monoclinic hafnia [P21/c], substitutional tungsten on the hafnium site (W_Hf), spin-polarized, total moment 0 μB at charge state +2 and 1 μB at charge state +1 by r2SCAN (remark: such energies were too low in their lab check) -> vertical emission energy if radiative (electron capture at charge +2) 1.52 eV, vertical photoionization energy (electron release from charge +1) 3.21 eV